compound  system  functional  remark  shear domain wall energy (Frenkel-Kontorova model) [eV/nm]  energy per unit length of a tensile strain soliton (FK model) [eV/nm]  Frenkel–Kontorova soliton width for a tensile wall [nm]
a parallel bilayer of MoS2 sliding from AbA BcB to AbA CaC stacking  sites lettered from the bottom, anions in capitals  optB86b-vdW  not checked against measurements; sensitive to the choice of valence shells  0.939  1.518  6.36
antiparallel bilayer HfS$_2$ sliding from AbC AcB to AbC BaC stacking  with +4% biaxial strain applied, stacking notation starts at the bottom, capitals mark anions  optB86b-vdW  not checked against measurements; sensitive to the choice of valence shells  0.645  0.961  6.76